{"compound": "WC", "space_group": "No. 187", "system": "WC-type phase, under pure shear stress on (11-20) along [0001]", "method": "r2SCAN", "length of the most stretched W–C bond at 0% shear strain [Å]": 2.199, "length of the most stretched W–C bond at 1.4% shear strain [Å]": 2.213, "length of the most stretched W–C bond at 3.5% shear strain [Å]": 2.234, "length of the most stretched W–C bond at 7% shear strain [Å]": 2.273, "length of the most stretched W–C bond at 10.5% shear strain [Å]": 2.315, "length of the most stretched W–C bond at 14% shear strain [Å]": 2.361}